Computed values

Compound, Symmetry, Theory, Shortest Sc–O bond length [Å], Shortest Zr–O bond length [Å], Shortest Ca–O bond length [Å]
CaSc2ZrO6, R3, r2SCAN meta-GGA, 2.04, 2.08, 2.28